## LiZr$_{3}$Se$_{6}$ in P$\bar{3}$m1
r2SCAN+rVV10 results
average volume per atom: 23.3 Å^3/atom